{"formula": "orthorhombic nickel monosilicide", "sg": "Pnma", "case": "free-standing (010) slab, 0.5 nm thick,, 3 ML thick", "xc": "r2SCAN", "relaxed interlayer distance between layers 1 and 2 from the top [angstrom]": 1.550, "relaxed interlayer distance between layers 2 and 3 from the top [angstrom]": 1.550}
{"formula": "cubic scandium trialuminide", "sg": "Pm-3m", "case": "free-standing (110) slab, 3.03 nm thick,, 21-atomic-layer slab with two Al-terminated surfaces", "xc": "r2SCAN", "relaxed interlayer distance between layers 1 and 2 from the top [angstrom]": 1.288, "relaxed interlayer distance between layers 2 and 3 from the top [angstrom]": 1.516, "relaxed interlayer distance between layers 3 and 4 from the top [angstrom]": 1.453}
{"formula": "CuAl2", "sg": "I4/mcm", "case": "free-standing 2.9 nm thick (100) film, 29 atomic layers, both faces Al-terminated and cut 1.09 Å above the next Al layer", "xc": "r2SCAN", "relaxed interlayer distance between layers 1 and 2 from the top [angstrom]": 0.852, "relaxed interlayer distance between layers 2 and 3 from the top [angstrom]": 1.196, "relaxed interlayer distance between layers 3 and 4 from the top [angstrom]": 0.814}
{"formula": "CoSi2", "sg": "Fm-3m", "case": "free-standing 3.07 nm thick (111) film, 30 atomic layers, both faces Si-terminated and cut 0.77 Å above the next Co layer, with 8.2 O atoms/nm² adsorbed in an ordered layer on the top face", "xc": "r2SCAN", "relaxed interlayer distance between layers 1 and 2 from the top [angstrom]": 0.757, "relaxed interlayer distance between layers 2 and 3 from the top [angstrom]": 0.829, "relaxed interlayer distance between layers 3 and 4 from the top [angstrom]": 1.463}
{"formula": "cubic aluminum", "sg": "Fm-3m", "case": "free-standing (111) slab, 1.15 nm thick,, slab of 5 atomic layers, ordered F adlayer (7.3 atoms/nm²) on the top surface", "xc": "r2SCAN", "relaxed interlayer distance between layers 1 and 2 from the top [angstrom]": 2.441, "relaxed interlayer distance between layers 2 and 3 from the top [angstrom]": 2.347, "relaxed interlayer distance between layers 3 and 4 from the top [angstrom]": 2.301}
{"formula": "cubic cobalt aluminide", "sg": "Pm-3m", "case": "free-standing (111) slab, 1.22 nm thick,, 15-atomic-layer slab with two Al-terminated surfaces", "xc": "PBEsol", "relaxed interlayer distance between layers 1 and 2 from the top [angstrom]": 0.882, "relaxed interlayer distance between layers 2 and 3 from the top [angstrom]": 0.651, "relaxed interlayer distance between layers 3 and 4 from the top [angstrom]": 0.934}
{"formula": "cubic rhodium metal", "sg": "Fm-3m", "case": "free-standing (111) slab, 3.08 nm thick,, 14 ML thick", "xc": "r2SCAN", "remark": "magnetic here, unlike the bulk, perhaps spuriously", "relaxed interlayer distance between layers 1 and 2 from the top [angstrom]": 2.156, "relaxed interlayer distance between layers 2 and 3 from the top [angstrom]": 2.180, "relaxed interlayer distance between layers 3 and 4 from the top [angstrom]": 2.205}
{"formula": "orthorhombic titanium disilicide", "sg": "Fddd", "case": "free-standing (001) slab, 0.64 nm thick,, a < b < c setting, 3 atomic planes, ordered Cl adatoms on the top face, coverage 5.1 nm⁻²", "xc": "r2SCAN", "relaxed interlayer distance between layers 1 and 2 from the top [angstrom]": 2.152, "relaxed interlayer distance between layers 2 and 3 from the top [angstrom]": 2.163}
{"formula": "hexagonal osmium", "sg": "P63/mmc", "case": "free-standing (10-10) slab, 1.9 nm thick,, 16 atomic planes, both surfaces ending in Os 0.79 Å above the adjacent plane as cut", "xc": "r2SCAN", "remark": "magnetic here, unlike the bulk, perhaps spuriously", "relaxed interlayer distance between layers 1 and 2 from the top [angstrom]": 0.661, "relaxed interlayer distance between layers 2 and 3 from the top [angstrom]": 1.585, "relaxed interlayer distance between layers 3 and 4 from the top [angstrom]": 0.778}
{"formula": "cubic nickel disilicide", "sg": "Fm-3m", "case": "free-standing (111) slab, 1.24 nm thick,, 12 atomic planes, both surfaces ending in Si 0.78 Å above the adjacent Ni plane as cut", "xc": "r2SCAN", "relaxed interlayer distance between layers 1 and 2 from the top [angstrom]": 0.708, "relaxed interlayer distance between layers 2 and 3 from the top [angstrom]": 0.697, "relaxed interlayer distance between layers 3 and 4 from the top [angstrom]": 1.585}
{"formula": "cubic nickel monoaluminide", "sg": "Pm-3m", "case": "free-standing (111) slab, 1.73 nm thick,, 21-atomic-layer slab with two Al-terminated surfaces", "xc": "r2SCAN", "relaxed interlayer distance between layers 1 and 2 from the top [angstrom]": 0.832, "relaxed interlayer distance between layers 2 and 3 from the top [angstrom]": 0.679, "relaxed interlayer distance between layers 3 and 4 from the top [angstrom]": 0.920}
{"formula": "tetragonal molybdenum disilicide", "sg": "I4/mmm", "case": "free-standing (110) slab, 1.81 nm thick,, slab of 8 atomic layers, ordered F adlayer (5.6 atoms/nm²) on the top surface", "xc": "r2SCAN", "relaxed interlayer distance between layers 1 and 2 from the top [angstrom]": 2.282, "relaxed interlayer distance between layers 2 and 3 from the top [angstrom]": 2.266, "relaxed interlayer distance between layers 3 and 4 from the top [angstrom]": 2.263}
{"formula": "tetragonal tantalum phosphide", "sg": "I41md", "case": "free-standing (001) slab, 0.57 nm thick,, 4 atomic layers thick, inequivalent surfaces, Ta termination on top", "xc": "r2SCAN", "remark": "magnetic here, unlike the bulk, perhaps spuriously", "relaxed interlayer distance between layers 1 and 2 from the top [angstrom]": 0.788, "relaxed interlayer distance between layers 2 and 3 from the top [angstrom]": 1.937, "relaxed interlayer distance between layers 3 and 4 from the top [angstrom]": 0.969}
{"formula": "ZrN", "sg": "Fm-3m", "case": "free-standing 0.92 nm thick (100) film, 4 atomic layers", "xc": "r2SCAN", "relaxed interlayer distance between layers 1 and 2 from the top [angstrom]": 2.249, "relaxed interlayer distance between layers 2 and 3 from the top [angstrom]": 2.298, "relaxed interlayer distance between layers 3 and 4 from the top [angstrom]": 2.249}
{"formula": "cubic rhodium aluminide", "sg": "Pm-3m", "case": "free-standing (111) slab, 1.8 nm thick,, 21-atomic-layer slab with two Al-terminated surfaces", "xc": "r2SCAN", "relaxed interlayer distance between layers 1 and 2 from the top [angstrom]": 0.864, "relaxed interlayer distance between layers 2 and 3 from the top [angstrom]": 0.631, "relaxed interlayer distance between layers 3 and 4 from the top [angstrom]": 1.076}
{"formula": "Cu", "sg": "Fm-3m", "case": "free-standing 1.24 nm thick (111) film, 6 atomic layers, with 9 F atoms/nm² adsorbed in an ordered layer on the top face", "xc": "r2SCAN", "relaxed interlayer distance between layers 1 and 2 from the top [angstrom]": 2.043, "relaxed interlayer distance between layers 2 and 3 from the top [angstrom]": 2.075, "relaxed interlayer distance between layers 3 and 4 from the top [angstrom]": 2.074}
{"formula": "Pt", "sg": "Fm-3m", "case": "free-standing 4.98 nm thick (111) film, 22 atomic layers", "xc": "PBEsol", "relaxed interlayer distance between layers 1 and 2 from the top [angstrom]": 2.279, "relaxed interlayer distance between layers 2 and 3 from the top [angstrom]": 2.252, "relaxed interlayer distance between layers 3 and 4 from the top [angstrom]": 2.254}
{"formula": "RuAl", "sg": "Pm-3m", "case": "free-standing 1.05 nm thick (110) film, 5 atomic layers, with 7.9 F atoms/nm² adsorbed in an ordered layer on the top face", "xc": "r2SCAN", "remark": "magnetic here, unlike the bulk, perhaps spuriously", "relaxed interlayer distance between layers 1 and 2 from the top [angstrom]": 2.092, "relaxed interlayer distance between layers 2 and 3 from the top [angstrom]": 2.099, "relaxed interlayer distance between layers 3 and 4 from the top [angstrom]": 2.111}
{"formula": "hexagonal tungsten carbide", "sg": "P-6m2", "case": "free-standing (0001) slab, 0.43 nm thick,, 3-atomic-layer slab with two W-terminated surfaces", "xc": "r2SCAN", "relaxed interlayer distance between layers 1 and 2 from the top [angstrom]": 1.369, "relaxed interlayer distance between layers 2 and 3 from the top [angstrom]": 1.369}
{"formula": "hexagonal ruthenium", "sg": "P63/mmc", "case": "free-standing (0001) slab, 0.64 nm thick,, slab of 3 atomic layers, ordered O adlayer (7.9 atoms/nm²) on the top surface", "xc": "r2SCAN", "relaxed interlayer distance between layers 1 and 2 from the top [angstrom]": 2.119, "relaxed interlayer distance between layers 2 and 3 from the top [angstrom]": 2.066}
{"formula": "cubic molybdenum", "sg": "Im-3m", "case": "free-standing (100) slab, 0.63 nm thick,, slab of 4 atomic layers, ordered H adlayer (10.1 atoms/nm²) on the top surface", "xc": "r2SCAN", "relaxed interlayer distance between layers 1 and 2 from the top [angstrom]": 1.432, "relaxed interlayer distance between layers 2 and 3 from the top [angstrom]": 1.667, "relaxed interlayer distance between layers 3 and 4 from the top [angstrom]": 1.361}
{"formula": "tetragonal niobium arsenide", "sg": "I41md", "case": "free-standing (001) slab, 1.77 nm thick,, 12-atomic-layer slab, asymmetric termination, ordered H adsorption on the Nb-terminated top side at a coverage of 8.3 × 10¹⁴ atoms/cm²", "xc": "r2SCAN", "remark": "magnetic here, unlike the bulk, perhaps spuriously", "relaxed interlayer distance between layers 1 and 2 from the top [angstrom]": 0.919, "relaxed interlayer distance between layers 2 and 3 from the top [angstrom]": 1.973, "relaxed interlayer distance between layers 3 and 4 from the top [angstrom]": 0.982}
{"formula": "MoP", "sg": "P-6m2", "case": "free-standing 1.13 nm thick (11-20) film, 7 atomic layers", "xc": "r2SCAN", "remark": "magnetic here, unlike the bulk, perhaps spuriously", "relaxed interlayer distance between layers 1 and 2 from the top [angstrom]": 1.572, "relaxed interlayer distance between layers 2 and 3 from the top [angstrom]": 1.608, "relaxed interlayer distance between layers 3 and 4 from the top [angstrom]": 1.628}
{"formula": "cubic iridium", "sg": "Fm-3m", "case": "free-standing (100) slab, 1.16 nm thick,, slab of 6 atomic layers, ordered F adlayer (6.7 atoms/nm²) on the top surface", "xc": "r2SCAN", "relaxed interlayer distance between layers 1 and 2 from the top [angstrom]": 1.858, "relaxed interlayer distance between layers 2 and 3 from the top [angstrom]": 1.929, "relaxed interlayer distance between layers 3 and 4 from the top [angstrom]": 1.939}